Simulation summary

| Crystal | Space group | System | Theory | Result |
|---|---|---|---|---|
| ordered Hf₀.₅Zr₀.₅SeTe | No. 164 | -1% biaxial strain in the (0001) plane | rVV10 | DOS within ~0.2 eV of E_F 0.276 states/eV per atom; strain energy E_s 1.928 meV per atom; mean in-plane stress σ_∥ (positive = tensile) -0.999 GPa |
| ZrIrAuIn | No. 216 | - | DFT (LDA) | DOS within ~0.2 eV of E_F 0.637 states/eV per atom; Fermi velocity averaged over the Fermi surface 4.721 10⁵ m/s |